Calculated properties

GGA-PBEsol predicts that Rh2Co3Ni (space group C2/m) has a unit-cell edge length a of 8.378 Å, a unit cell dimension b of 2.573 Å, a c-axis length of 7.121 Å, a calculated density of 10.49 g/cc, a mean NN distance of 2.487 Å and an average distance d_avg from Ni to the 12 nearest atoms of 2.576 Å.